DFT results

Formula  Space group  Method  Remark  Result
monoclinic Zr₂FeNi₆  #12  DFT (r2SCAN)  the magnetic order is undecided  magnetic moment per atom 0.44 μ_B/atom
triclinic Hf₇TiO₁₆  #2  r²SCANh  -  formation energy -3.76 eV/atom